First-principles data

monoclinic YSc4In3N8 in Pm, No. 6, substitutional P impurity at the N site (site 5 of 8), 1 in 16 by DD-r²SCANH => calculated widest gap near the Fermi level 1.949 eV, calculated gap between filled and empty levels 1.949 eV
orthorhombic Al5N3O3 in Pmm2, No. 25 by DD-r²SCANH => calculated widest gap near the Fermi level 6.647 eV, calculated gap between filled and empty levels 6.647 eV
monoclinic InNbO4 in P2/c, No. 13, substitutional Ge impurity at the Nb site, 1 in 4 by HSE06 => calculated widest gap near the Fermi level 3.541 eV, calculated gap between filled and empty levels 0.622 eV, net spin moment of the cell 1 μB, largest spin moment on one atom 0.369 μB
rhombohedral Cu2SnCl6 in R3, No. 146, substitutional O impurity at the Cl site (site 2 of 2), 1 in 24 by r²SCAN+rVV10 (remark: doubtful: the result may have an error that comes from the set-up or the analysis) => calculated widest gap near the Fermi level 0.858 eV